Simulation summary

MoRh₂ (0 0 1) surface [Pnma, no. 62], 4.1 Å thick film by r²SCAN+SOC (remark: doubtful: it includes the strain energy of another functional's geometry) → surface energy 2.8 J/m²
In₃Al₂P₅ (0 1 0) surface [Cm, no. 8], 4.0 Å thick film by PET-MAD-S 1.6 (machine-learned potential) → surface energy 0.7 J/m²
VNi₆Ge₆ (101̄1) surface [P6/mmm, no. 191], 7.5 Å thick film by r²SCAN+rVV10 (remark: doubtful: it includes the strain energy of another functional's geometry) → surface energy 1.6 J/m²
MgZrPdCu (1 1 0) surface [F4̄3m, no. 216], 13.6 Å thick film by optB88-vdW (remark: doubtful: it includes the strain energy of another functional's geometry) → surface energy 1.5 J/m²
Ba₃NF₃ (0 1 0) surface [P2₁/m, no. 11], 10.0 Å thick film by LDA (remark: doubtful: it includes the strain energy of another functional's geometry) → surface energy 0.8 J/m²
ZrNiGe [Pnma], (001) surface, 3.6 Å film by LDA (remark: doubtful: it includes the strain energy of another functional's geometry) → surface energy 2.3 J/m²
Cu₂Ru₃O₈ (1 0 0) surface [C2/m, no. 12], 14.1 Å thick film by r2SCAN → surface energy 0.4 J/m²
Sc2PtSn [P21/m], (010) surface, 6.6 Å film by r2SCAN → surface energy 1.4 J/m²
SrRh2As2 [I4/mmm], (101) surface, 11.4 Å film by r2SCAN → surface energy 0.9 J/m²
Ag₂SnTe₃ (1 0 0) surface [Cmc2₁, no. 36], 13.5 Å thick film by PBEsol → surface energy 0.2 J/m²
KLiCu2Br4 [I222], (001) surface, 12.5 Å film by LDA (remark: doubtful: it includes the strain energy of another functional's geometry) → surface energy 0.3 J/m²
copper(I) oxide (1 0 0) surface [Cmcm, no. 63], 7.4 Å thick film by HSE06 → surface energy 0.4 J/m²
Sc2GaTe [Cmcm], (010) surface, 11.0 Å film by MS0 (remark: doubtful: it includes the strain energy of another functional's geometry) → surface energy 0.2 J/m²
Na₅InS₄ (1 0 0) surface [P2₁/m, no. 11], 13.4 Å thick film by LDA (remark: doubtful: it includes the strain energy of another functional's geometry) → surface energy 0.5 J/m²
marcasite-type nickel diselenide (1 0 0) surface [Pnnm, no. 58], 4.8 Å thick film by PBEsol → surface energy 0.9 J/m²
D019 Ti3Sn [P63/mmc], (10-10) surface, 5.1 Å film by PBEsol → surface energy 1.7 J/m²
LaN₂ (1 1 0) surface [Fm3̄m, no. 225], 4.1 Å thick film by LDA (remark: doubtful: it includes the strain energy of another functional's geometry) → surface energy -1.8 J/m²
Cu₈Si (1 0 1) surface [I4/mmm, no. 139], 13.1 Å thick film by PBEsol → surface energy 1.8 J/m²
PtPd₅ (0 1 0) surface [C2/m, no. 12], 4.1 Å thick film by optB86b-vdW (remark: doubtful: it includes the strain energy of another functional's geometry) → surface energy 2.0 J/m²
CrSbSe (0 0 1) surface [P2₁3, no. 198], 6.3 Å thick film by r2SCAN → surface energy 0.6 J/m²
Ti3Ni3Ge2Si [P-62m], (10-10) surface, 5.3 Å film by r2SCAN → surface energy 2.4 J/m²
orthorhombic yttrium nickelate (1 0 0) surface, 5.5 Å thick film by HSE06 (remark: doubtful: it includes the strain energy of another functional's geometry) → surface energy 1.1 J/m²
anti-Ruddlesden-Popper Na₄OI₂ (1 0 0) surface, 9.3 Å thick film by r²SCAN+D4 → surface energy 0.3 J/m²
Ba₂ZnSn (1 1 0) surface [Fm3̄m, no. 225], 11.6 Å thick film by MACE-MPA-0+D3(BJ) (machine-learned potential) → surface energy 0.5 J/m²
IrRhPd (101̄0) surface [P3̄m1, no. 164], 4.7 Å thick film by PBEsol → surface energy 2.6 J/m²
Ti₂BN (0 0 1) surface [Cmcm, no. 63], 7.5 Å thick film by HSE06 (remark: doubtful: it includes the strain energy of another functional's geometry) → surface energy 3.1 J/m²
Pt₄Pd₃ (0 1 0) surface [Immm, no. 71], 5.9 Å thick film by MACE-MPA-0 (machine-learned potential) → surface energy 1.8 J/m²
PdAg4Zn5 [P4/mmm], (110) surface, 8.8 Å film by PBEsol → surface energy 1.1 J/m²
Ti₅Au₂Al (1 0 0) surface [I4/mmm, no. 139], 10.0 Å thick film by optB88-vdW (remark: doubtful: it includes the strain energy of another functional's geometry) → surface energy 1.9 J/m²
CrMn₂Al (1 1 0) surface [P4/mmm, no. 123], 4.0 Å thick film by r2SCAN (remark: doubtful: it includes the strain energy of another functional's geometry) → surface energy 1.4 J/m²
lead(II,IV) oxide (1 0 0) surface [Pbam, no. 55], 6.8 Å thick film by HSE06 → surface energy 0.2 J/m²
Ta₁₀Nb (0 0 1) surface [C2/m, no. 12], 14.2 Å thick film by SevenNet-l3i5 (machine-learned potential) → surface energy 2.4 J/m²